Simulation summary

| Compound | Space group | Functional | Mean density of states in a window of roughly ±0.2 eV centred on EF [states/eV per atom] | Spin polarization near EF [%] | max. atomic spin moment ms [μ_B] |
|---|---|---|---|---|---|
| FeB-type MnB | Pnma, no. 62 | DFT-HSE06 | 0.261 | -22.99 | 3.357 |